r2SCAN run on Tl2CuAsO4 [P21/c] finished: EFG tensor eigenvalue Vzz for Cu = -8.29 ×10²¹ V/m², η of the EFG at Cu = 0.63, Cu NQCC (absolute value) = 44.1 MHz, Cu NQR frequency ν_NQR (highest line) = 23.4 MHz, EFG tensor eigenvalue Vzz for As = 3.71 ×10²¹ V/m², η of the EFG at As = 0.71
r2SCAN run on titanium palladium carbide Ti3PdC [Imma] finished: EFG tensor eigenvalue Vzz for Pd = -5.16 ×10²¹ V/m², η of the EFG at Pd = 0.77, Pd NQCC (absolute value) = 82.4 MHz, Pd NQR frequency ν_NQR (highest line) = 22.6 MHz, EFG tensor eigenvalue Vzz for C = -0.15 ×10²¹ V/m², η of the EFG at C = 0.43
r2SCAN run on LuBi2O4I [P4/mmm] finished: EFG tensor eigenvalue Vzz for Lu = -1.41 ×10²¹ V/m², η of the EFG at Lu = 0.00, Lu NQCC (absolute value) = 119 MHz, Lu NQR frequency ν_NQR (highest line) = 25.5 MHz, EFG tensor eigenvalue Vzz for Bi = -22.3 ×10²¹ V/m², η of the EFG at Bi = 0.00
r2SCAN+rVV10 run on ordered Sn0.5Ge0.5Se [R3m] finished: EFG tensor eigenvalue Vzz for Sn = -9.72 ×10²¹ V/m², η of the EFG at Sn = 0.00, EFG tensor eigenvalue Vzz for Ge = -2.79 ×10²¹ V/m², η of the EFG at Ge = 0.00, Ge NQCC (absolute value) = 13.2 MHz, Ge NQR frequency ν_NQR (highest line) = 2.21 MHz
r2SCAN run on FeNiRh intermetallic [I4mm] finished: EFG tensor eigenvalue Vzz for Fe = 1.74 ×10²¹ V/m², η of the EFG at Fe = 0.00, EFG tensor eigenvalue Vzz for Ni = -3.64 ×10²¹ V/m², η of the EFG at Ni = 0.00, Ni NQCC (absolute value) = 14.3 MHz, Ni NQR frequency ν_NQR (highest line) = 7.14 MHz
r2SCAN+rVV10 run on AsTe2 [P-3m1] finished: EFG tensor eigenvalue Vzz for As = -0.39 ×10²¹ V/m², η of the EFG at As = 0.00, As NQCC (absolute value) = 2.97 MHz, As NQR frequency ν_NQR (highest line) = 1.48 MHz, EFG tensor eigenvalue Vzz for Te = 5.74 ×10²¹ V/m², η of the EFG at Te = 0.00
r2SCAN run on HfWGa [Pmmn] finished: EFG tensor eigenvalue Vzz for Hf = 15.3 ×10²¹ V/m², η of the EFG at Hf = 0.49, Hf NQCC (absolute value) = 1249 MHz, Hf NQR frequency ν_NQR (highest line) = 261 MHz, EFG tensor eigenvalue Vzz for W = -9.26 ×10²¹ V/m², η of the EFG at W = 0.16
r2SCAN+rVV10 run on La2NiAs [Cmcm] finished: EFG tensor eigenvalue Vzz for Ni = 3.58 ×10²¹ V/m², η of the EFG at Ni = 0.88, Ni NQCC (absolute value) = 14.0 MHz, Ni NQR frequency ν_NQR (highest line) = 7.86 MHz, EFG tensor eigenvalue Vzz for As = 1.97 ×10²¹ V/m², η of the EFG at As = 0.25
r2SCAN run on Sc4RuCu2 intermetallic [R-3m] finished: EFG tensor eigenvalue Vzz for Ru = 1.69 ×10²¹ V/m², η of the EFG at Ru = 0.00, Ru NQCC (absolute value) = 18.8 MHz, Ru NQR frequency ν_NQR (highest line) = 5.65 MHz, EFG tensor eigenvalue Vzz for Cu = -0.59 ×10²¹ V/m², η of the EFG at Cu = 0.00
r2SCAN run on SrZn2In3 [C2/m] finished: EFG tensor eigenvalue Vzz for Sr = 1.55 ×10²¹ V/m², η of the EFG at Sr = 0.19, Sr NQCC (absolute value) = 11.4 MHz, Sr NQR frequency ν_NQR (highest line) = 1.90 MHz
r2SCAN+rVV10 run on Cs3Rb3MgCl8 [R-3m] finished: EFG tensor eigenvalue Vzz for Cs = -9.25 ×10²¹ V/m², η of the EFG at Cs = 0.93, Cs NQCC (absolute value) = 0.767 MHz, Cs NQR frequency ν_NQR (highest line) = 0.149 MHz, EFG tensor eigenvalue Vzz for Rb = 4.72 ×10²¹ V/m², η of the EFG at Rb = 0.49
r2SCAN run on strontium calcium copper germanide SrCa2Cu2Ge2 [R-3m] finished: EFG tensor eigenvalue Vzz for Sr = -2.35 ×10²¹ V/m², η of the EFG at Sr = 0.00, Sr NQCC (absolute value) = 17.3 MHz, Sr NQR frequency ν_NQR (highest line) = 2.88 MHz, EFG tensor eigenvalue Vzz for Ca = 2.50 ×10²¹ V/m², η of the EFG at Ca = 0.00